Computed values

[r²SCAN ΔSCF] amorphous HfO2 between TiN(001) electrodes with 5.2 more O per nm², Hf atom (bonded to 5 O at 1.89 to 2.12 Å; 3.5 Å from the defect's centre; 3.4 Å into the amorphous HfO2 from the electrode's outer plane) at La on Hf's site (2.9 Å into the amorphous HfO2 from the electrode's outer plane) in a stack (remark: atoms' shifts narrowly missed their lab check; one small model of the interface; the stack has a lower, rebuilt form; includes a wider rearrangement of the stack; atoms move off their sites; the oxide's binding energies are probably too high): Hf 4f chemical shift with respect to HfF4 vapour (solid's binding energy from the Fermi level, vapour's from the vacuum level) = -9.56 eV
[LAK ΔSCF on r²SCAN geometries] TiN(111)/o-Hf0.5Zr0.5O2/TiN(111) capacitor, Hf atom (bonded to 5 O at 2.07 to 2.56 Å and 1 N at 2.14 Å; bonded to the added N; 2.7 Å into the orthorhombic Hf0.5Zr0.5O2 from the electrode's outer plane that the polarization points away from) at N on O's site (1.4 Å outside the electrode's outer plane that the polarization points away from) in a stack (remark: atoms' shifts narrowly missed their lab check; one small model of the interface; the stack's own moments are left out; a final state screened by an electron from the metal, up to 1 eV under the poorly screened one; the oxide's binding energies are probably too high): Hf 4f chemical shift with respect to HfF4 vapour (solid's binding energy from the Fermi level, vapour's from the vacuum level) = -8.98 eV
[PBEsol ΔSCF on r²SCAN geometries] amorphous HfO2 film between (111)-oriented platinum electrodes, Hf atom (bonded to 6 O at 2.04 to 2.16 Å; 2.9 Å into the amorphous HfO2 from the electrode's outer plane) in a stack (remark: atoms' shifts narrowly missed their lab check; one small model of the interface; the stack has a lower, rebuilt form; the oxide's binding energies are probably too high): Hf 4f chemical shift with respect to HfF4 vapour (solid's binding energy from the Fermi level, vapour's from the vacuum level) = -9.85 eV
[LAK ΔSCF on r²SCAN geometries] monoclinic HfO2(001) film with Ti3AlC(001) top and bottom electrodes, Hf atom (bonded to 6 O at 2.01 to 2.49 Å and 1 Al at 3.08 Å; 2.8 Å into the monoclinic HfO2(001) from the electrode's outer plane) in a stack (remark: atoms' shifts narrowly missed their lab check; one small model of the interface; the stack's own moments are left out; a final state screened by an electron from the metal, up to 1 eV under the poorly screened one; the oxide's binding energies are probably too high): Hf 4f chemical shift with respect to HfF4 vapour (solid's binding energy from the Fermi level, vapour's from the vacuum level) = -8.41 eV
[r²SCAN ΔSCF] monoclinic HfO2(010) between W(110) electrodes, Hf atom (bonded to 5 O at 2.01 to 2.20 Å; 2.7 Å into the monoclinic HfO2(010) from the electrode's outer plane) in a stack (remark: atoms' shifts narrowly missed their lab check; one small model of the interface; a final state screened by an electron from the metal, up to 1 eV under the poorly screened one; the oxide's binding energies are probably too high): Hf 4f chemical shift with respect to HfF4 vapour (solid's binding energy from the Fermi level, vapour's from the vacuum level) = -9.09 eV